First-principles data

compound & symmetry & case & theory & remark & result \\
\hline
SnGaSbS4 & I-4m2 & - & GGA-PBE & - & density of states within about 0.2 eV of the Fermi level 0.229 states/eV per atom \\
Ta4Al3Ru & Im-3m & on the lattice of Sc4Al3Ru & GGA-PBE & - & density of states within about 0.2 eV of the Fermi level 1.130 states/eV per atom \\
Co2Ni2GeSi3 & Pm & - & revPBE & - & density of states within about 0.2 eV of the Fermi level 0.356 states/eV per atom \\
ZrMoS4 & P2/m & - & LDA & - & density of states within about 0.2 eV of the Fermi level 0.688 states/eV per atom; largest spin moment on one atom 0.000 μB \\
AlNbRu6 & P4/mmm & - & vdW-DF2 & - & density of states within about 0.2 eV of the Fermi level 1.279 states/eV per atom \\
Mg4Ni3 & C2/m & -4.5% biaxial strain in the (001) plane & GGA-PBEsol & - & density of states within about 0.2 eV of the Fermi level 0.610 states/eV per atom; energy relative to the unstrained cell 13.69 meV/atom; mean in-plane stress, positive in tension -2.527 GPa \\
MoVN2 & P4/mmm & - & GGA-PBE & doubtful & density of states within about 0.2 eV of the Fermi level 0.762 states/eV per atom \\
gamma titanium aluminide & - & - & GGA-PBEsol & - & density of states within about 0.2 eV of the Fermi level 0.910 states/eV per atom; mean Fermi velocity 3.671 10⁵ m/s \\
PdRuSi & P-62m & - & WC & - & density of states within about 0.2 eV of the Fermi level 0.903 states/eV per atom; spin polarisation near the Fermi level -8.08 %; largest spin moment on one atom 0.189 μB \\
MnMgSSe & - & sheet, on the lattice of MnFeSSe & LDA & - & density of states within about 0.2 eV of the Fermi level 0.495 states/eV per atom; spin polarisation near the Fermi level -27.48 %; largest spin moment on one atom 4.157 μB \\
Cd2AsBr & R-3m & - & LDA & - & density of states within about 0.2 eV of the Fermi level 0.214 states/eV per atom; mean Fermi velocity 6.588 10⁵ m/s; shear modulus (Hill average) 17.73 GPa; Young's modulus (Hill average) 48.11 GPa; elastic constant C11 83.23 GPa; elastic constant C12 46.50 GPa \\
AlBNAs & P3m1 & - & LDA & doubtful & density of states within about 0.2 eV of the Fermi level 0.174 states/eV per atom \\
TiVGeSi3 & C2 & - & GGA-PBEsol & - & density of states within about 0.2 eV of the Fermi level 0.351 states/eV per atom \\
GeCSi6 & Cm & - & AM05 & - & density of states within about 0.2 eV of the Fermi level 0.093 states/eV per atom \\
TaNb2 & Fmmm & -1.6% biaxial strain in the (001) plane & GGA-PBE & - & density of states within about 0.2 eV of the Fermi level 1.453 states/eV per atom; mean Fermi velocity 4.617 10⁵ m/s; energy relative to the unstrained cell 6.226 meV/atom; mean in-plane stress, positive in tension -3.437 GPa \\
AuZn2Ga2 & Ccc2 & -1.5% biaxial strain in the (010) plane & GGA-PBE & doubtful: the k-mesh, or the interpolation on it, may be too coarse & density of states within about 0.2 eV of the Fermi level 0.294 states/eV per atom \\